| compound | space group | system | method | remark | result |
|---|---|---|---|---|---|
| SrBiCuS3 | Cmcm | - | DFT-r2SCAN | - | electronic permittivity 8.01; ionic permittivity 35.9; refractive index 2.83; birefringence 0.480; reflectance below the gap 0.228; electronic polarisability 22.8 Å³ per formula unit |
| FeB₄O₇ | P2₁/m, monoclinic | temperature: 300 K | r²SCAN+U | - | median free path (heat carriers) 28 nm; median speed (heat carriers) 4.9 km/s; median lifetime (heat carriers) 5.9 ps |
| Mg₃PdO₈B₂ | C2/m, monoclinic | temperature: 300 K | DFT-r2SCAN | - | lattice thermal conductivity within one 100 nm grain (a) 6.1 W/(m K); lattice thermal conductivity within one 100 nm grain (b) 26 W/(m K); lattice thermal conductivity within one 100 nm grain (c) 14 W/(m K) |
| Ag5(PO4)F2 | Amm2 | electrons | HSE06+SOC | - | highest power factor over relaxation time (300 K) 2.9 ×10¹⁰ W/(m K² s); highest power factor over relaxation time (600 K) 8.0 ×10¹⁰ W/(m K² s); highest power factor over relaxation time (900 K) 14 ×10¹⁰ W/(m K² s) |
| MnNaRb₂F₆ | I4/mmm, tetragonal | - | r²SCAN+U | without LO-TO splitting | top optical phonon 554 cm⁻¹ |
| Cu2MgSnS4 | I-42m | electrons | r²SCAN+SOC | The undoped crystal's own electrons and holes change the coefficient by 10 μV/K or more up to 10¹⁸ per cm³ at 900 K, and the second set's often at heavier doping and lower temperature too. Those values hang on the gap, and on giving electrons and holes the same relaxation time. r2SCAN usually makes a gap too narrow. HSE06 gives these bands a gap of 1.47 eV | highest power factor over relaxation time (300 K) 2.2 ×10¹⁰ W/(m K² s); highest power factor over relaxation time (600 K) 8.5 ×10¹⁰ W/(m K² s); highest power factor over relaxation time (900 K) 17 ×10¹⁰ W/(m K² s) |
| ordered Ba₀.₅Ca₀.₅F | R-3m, rhombohedral | temperature: 300 K | DFT-r2SCAN | metallic, and in good metals electrons carry most of the heat; the lattice part leaves out scattering by electrons, so may be too high | lattice thermal conductivity 5.2 W/(m K); isotopically pure lattice thermal conductivity 5.2 W/(m K); lattice thermal conductivity in 100 nm grains 2.9 W/(m K); lattice thermal diffusivity 3.5 mm²/s; isochoric heat capacity 1.47 MJ/(m³ K); heat capacity weighted anharmonic linewidth percent of frequency 2.0 |
| spinel Mg₂SiO₄ | - | n-type conduction | HSE06+SOC | - | Seebeck coefficient at 600 K (doping 1e+18 per cm³) -465 μV/K; Seebeck coefficient at 600 K (doping 1e+19 per cm³) -270 μV/K; Seebeck coefficient at 600 K (doping 1e+20 per cm³) -104 μV/K |
| Ce2(CN2)NCl | Cmmm | at 300 K | DFT-r2SCAN | - | lattice thermal conductivity (a) 2.1 W/(m K); lattice thermal conductivity (b) 2.3 W/(m K); lattice thermal conductivity (c) 5.0 W/(m K) |
| La2TiTaN5 | Cmc21 | - | DFT-r2SCAN | - | energy of formation -1.6 eV per atom |
| PbAl2O4 | Ama2 | - | DFT-r2SCAN | signs depend on the cell's orientation | electrons' part of the Pockels coefficient (r51) -0.10 pm/V; electrons' part of the Pockels coefficient (r42) 0.31 pm/V; electrons' part of the Pockels coefficient (r13) -0.10 pm/V; electrons' part of the Pockels coefficient (r23) 0.32 pm/V; electrons' part of the Pockels coefficient (r33) -1.09 pm/V |
| BaB2S3O13 | Pnma | - | DFT-r2SCAN | - | strongest infrared line 1039 cm-1; strongest infrared line's intensity 2880 km/mol; total infrared intensity 14250 km/mol; highest polar longitudinal frequency 1380 cm-1 |
| SrAl2As2O7 | R32 | - | DFT-r2SCAN | - | strongest Raman line 471 cm-1; strongest Raman line percent of area 23; strongest Raman line efficiency 50 ×10⁻⁹ per cm per sr; total Raman efficiency 220 ×10⁻⁹ per cm per sr; mean electronic permittivity 2.94 |
| WZrCu₆S₈ | F-43m, cubic | - | DFT-r2SCAN | - | highest phonon frequency 439 cm-1; mean phonon frequency 205 cm-1; Debye temperature of the mean phonon frequency 394 K; widest phonon gap 109 cm-1; zero point energy 38.2 meV/atom; isochoric specific heat at 298 K 0.395 J/(g K) |
| ordered Mg₀.₂₅Cd₀.₇₅Te | I-42m, tetragonal | - | r²SCAN and r²SCAN+rVV10 | - | highest polar longitudinal frequency 264 cm-1 |
| Zr₃HfO₈ | P1, triclinic | - | DFT-r2SCAN | - | strongest infrared line 392 cm-1; strongest infrared line's intensity 2177 km/mol; total infrared intensity 14460 km/mol; highest polar longitudinal frequency 791 cm-1 |
| Sr2PdIrO6 | C2/m | - | r²SCAN and HSE06 | - | static permittivity 16 |
| TiLiKSe₃ | C2/c, monoclinic | - | r²SCAN+rVV10 | - | rms displacement along one axis at 0 K (K) 0.069 Å; rms displacement along one axis at 0 K (Li) 0.106 Å; rms displacement along one axis at 0 K (Ti) 0.048 Å; rms displacement along one axis at 0 K (Se) 0.049 Å |
| 1T-MnLi₂O₂ | - | - | r²SCAN+U | - | highest phonon frequency 680 cm-1; mean phonon frequency 376 cm-1; Debye temperature of the mean phonon frequency 721 K; widest phonon gap 0 cm-1; zero point energy 69.9 meV/atom; isochoric specific heat at 298 K 0.930 J/(g K) |
| GaAuZn₂Te₄ | I-42m, tetragonal | - | r²SCAN and r²SCAN+rVV10 | signs depend on the cell's orientation | electrons' part of the Pockels coefficient (r41) -5.38 pm/V; electrons' part of the Pockels coefficient (r63) -5.23 pm/V |
| CuSbF₆ | Fm-3m, cubic | - | r²SCAN+SOC | The undoped crystal's own electrons and holes change the coefficient by 10 μV/K or more up to 10²¹ per cm³ at 300 K, up to 10²¹ at 600 K and up to 10²¹ at 900 K, and the second set's often at heavier doping and lower temperature too. Those values, of which some even have their sign reversed, hang on the overlap, and on giving electrons and holes the same relaxation time. r2SCAN can close a real gap. HSE06 gives these bands a gap of 0.42 eV | undoped conductivity over relaxation time (300 K) 14 ×10¹⁸ per Ω m s; undoped conductivity over relaxation time (600 K) 21 ×10¹⁸ per Ω m s; undoped conductivity over relaxation time (900 K) 29 ×10¹⁸ per Ω m s |
| nevskite (BiSe) | - | p-type transport | r²SCAN+SOC | The undoped crystal's own electrons and holes change the coefficient by 10 μV/K or more up to 10²⁰ per cm³ at 300 K, up to 10²⁰ at 600 K and up to 10²¹ at 900 K, and the second set's often at heavier doping and lower temperature too. Those values, of which some even have their sign reversed, hang on the overlap, and on giving electrons and holes the same relaxation time. r2SCAN can close a real gap. HSE06 gives these bands no gap | Seebeck coefficient at 300 K (doping 1e+18 per cm³) -26 μV/K; Seebeck coefficient at 300 K (doping 1e+19 per cm³) -17 μV/K; Seebeck coefficient at 300 K (doping 1e+20 per cm³) 53 μV/K; Seebeck coefficient at 300 K (doping 1e+21 per cm³) 4 μV/K |
| BiMnO₅As | P-1, triclinic | temperature: 600 K | r²SCAN+U | - | frequency below which heat is carried in 100 nm grains (50%) 45 cm-1; frequency below which heat is carried in 100 nm grains (90%) 225 cm-1 |
| Zn₂P₂S₆ | C2/m, monoclinic | n-type conduction | HSE06+SOC | - | Seebeck coefficient at 300 K (doping 1e+18 per cm³) -359 μV/K; Seebeck coefficient at 300 K (doping 1e+19 per cm³) -174 μV/K; Seebeck coefficient at 300 K (doping 1e+20 per cm³) -56 μV/K; Seebeck coefficient at 300 K (doping 1e+21 per cm³) -72 μV/K |